Calculated properties

According to r²SCAN ΔSCF on r²SCAN+rVV10 geometries, a C atom (in a molecule with no bond to the surface; bonded to H, 2 C and Hf; one of 8 alike) of intact adsorbed Hf(MeCp)2Me(OMe) on hydroxylated (0001) surface of α-Al2O3 with a bridging OH density of 15.3 nm⁻² (adsorbed at a surface density of 0.73 × 10¹⁴ per cm²) (remark: not checked against measurements) has a core-level C 1s binding-energy shift (relative to C bonded to H, 2 C and Hf in gaseous Hf(MeCp)2Me(OMe), a mean over 8 such atoms) of -0.78 eV, an initial-state part of the C 1s shift (relative to C bonded to H, 2 C and Hf in gaseous Hf(MeCp)2Me(OMe), a mean over 8 such atoms) of -0.12 eV and a final-state (screening) part of the C 1s shift (relative to C bonded to H, 2 C and Hf in gaseous Hf(MeCp)2Me(OMe), a mean over 8 such atoms) of -0.66 eV.
According to HISS, the lithium–carbon complex (Li_i–C_O) in low quartz (silica) (total spin moment of 0 μB in the +3 charge state and 1 μB in the +2 charge state) (remark: the same atoms are lower as another defect; one charge is never the lowest (negative U); the pair isn't bound at some charges; an unsure charge correction; such values missed their lab check) has an emission width at 0 K (electron capture at charge +3) of 0.81 eV.
According to PBEsol on r²SCAN geometries, Li_Ta in a-Ru37Ta37N26 (sample mean, one value per site) (remark: not checked against measurements; a learned potential made the glass; only 2 sites gave a value) has a substitution energy (against bulk Li and bulk Ta) of 1.40 eV.
According to PBEsol on rescaled r²SCAN geometries, an unsupported nanowire of diameter 0.44 nm with its axis along [10-10], made of Al3Pt2 (P-3m1) (7-atom Al4Pt3 repeat unit) (remark: this method missed its lab check on elements' work functions; partly reconstructed from the ideal cut; counted from a Fermi level inside its gap) has a work function of 3.97 eV.
At the HSE06 level, interstitial O near the interface of monoclinic ZrO2(001) on amorphous SiO2 (3.6 Å into the monoclinic ZrO2 from interface 1, bonded to 1 O + 3 Zr at charge +2, bonded to 3 Zr at charge -2) (remark: one site in one model; a metastable level; includes a wider rearrangement of the stack; the defect moves or rebonds away from this site; its depth differs with its charge; this method missed its lab check) shows a transition level above valence band of monoclinic ZrO2 (-1/-2) of 0.79 eV, a transition level below conduction band of monoclinic ZrO2 (-1/-2) of 4.42 eV, a transition level above valence band of amorphous SiO2 (-1/-2) of 1.34 eV and a transition level below conduction band of amorphous SiO2 (-1/-2) of 6.13 eV.
According to TASK on r²SCAN geometries, bulk BAs (F-43m) in which 1.56% of the arsenic sites are occupied by oxygen (impurity density 5.7×10²⁰ cm⁻³) (periodic doping, neutral dopants in a C2v configuration, cell held at the pristine r2SCAN size and shape, no spin-orbit interaction) (remark: not checked against measurements; another form is close in energy, and other methods may prefer it) has a calculated mean energy of the lowest majority-spin impurity band in the gap (above the valence band edge) of 0.18 eV, a calculated bottom of the lowest majority-spin impurity band in the gap (above the valence band edge) of 0.09 eV, a calculated top of the lowest majority-spin impurity band in the gap (above the valence band edge) of 0.30 eV, a filling of the lowest majority-spin impurity band in the gap of 100 %, a share on O of the lowest majority-spin impurity band in the gap of 5 % and a share on O's neighbors of the lowest majority-spin impurity band in the gap of 43 %.
According to TASK on r²SCAN geometries, 3C-SiC:Tl (F-43m, [Tl] = 1.5×10²¹ cm⁻³, 3.12% of C sites) (neutral dopants in a periodic supercell, undoped r2SCAN lattice parameters, without SOC) (remark: not checked against measurements) has a calculated mean energy of the second-lowest minority-spin impurity band in the gap (above the valence band edge) of 2.13 eV, a calculated bottom of the second-lowest minority-spin impurity band in the gap (above the valence band edge) of 1.99 eV, a calculated top of the second-lowest minority-spin impurity band in the gap (above the valence band edge) of 2.39 eV, a filling of the second-lowest minority-spin impurity band in the gap of 50 %, a share on Tl of the second-lowest minority-spin impurity band in the gap of 32 % and a share on Tl's neighbors of the second-lowest minority-spin impurity band in the gap of 24 %.
At the harmonic transition-state theory on optB88-vdW//rev-vdW-DF2 level, Al(CH3)3_ads + WOF4_ads → Al(CH3)3F_ads + WOF3_ads over W(110) (remark: the same calculation in rev-vdW-DF2 missed its lab check on barriers; a pose with a barely broken bond is lower; further bonds break past the saddle) shows a log10 of the backward rate constant in s⁻¹ (300 °C, per site at unit coverages) of 5.2.
According to r²SCAN, Mg on B's site next to Si on B's site in BN (F-43m) (charge 0, C1 but nearly Cs symmetry) has a mean distance from Si to 4 N neighbours (for the defect's Si) of 1.672 Å and a net spin moment of 0 μB.
At the r²SCAN level, an isolated 3.07 nm thick (100) slab of CoSi (cobalt monosilicide) (P213) (56 atomic planes, top and bottom Co/Si-terminated and truncated 1.32 Å above the next Co/Si plane) (remark: magnetic here, unlike the bulk, perhaps spuriously; functionals differ widely on its moments) shows a density of states at the Fermi level of 0.236 states/(eV atom).
At the HSE06 level, vacant N site near the boundary between Al2SiO5 and GaN(0001) (interface 1: Ga-polar GaN(0001) against Al2SiO5, site 1.5 Å into GaN with 4 Ga neighbours) (remark: one site in one model; the defect moves or rebonds away from this site; includes a wider rearrangement of the stack; not converged with the cell's size; this method missed its lab check; includes rebonding) shows a mass-weighted displacement ΔQ between the charge states (+3/+1) of 20.4 amu^½ Å.
At the HISS level, the nitrogen–titanium complex (N_i–Ti_Hf) in monoclinic hafnium oxide (P21/c) (total spin moment of 1 μB in the 0 charge state and 0 μB in the -1 charge state) (remark: one charge is never the lowest (negative U); such barriers missed their lab check, and real ones can be far lower) shows a classical capture barrier from the configuration-coordinate curves (electron capture at charge 0) of 0.58 eV and a Marcus capture barrier (electron capture at charge 0) of 0.51 eV.